| Compound | Functional | Remark | Result |
|---|---|---|---|
| loss of one H atom from adsorbed CH3CHCH to the W(110) surface, leaving CH3CCH* and H* | optB88-vdW//rev-vdW-DF2 | the same calculation in rev-vdW-DF2 missed its lab check; the saddle is mainly another motion than the bond's breaking | activation energy from the adsorbed reactant 0.08 eV |
| H monomer on Cu(100) | transition-state theory on PBEsol with r2SCAN+rVV10's prefactor | the same calculation in r2SCAN+rVV10 missed its lab check on barriers; only a scale, as the barrier is under 3 kT | single-path hopping rate in the most favorable direction at 400 °C 1.9e+11 s⁻¹ |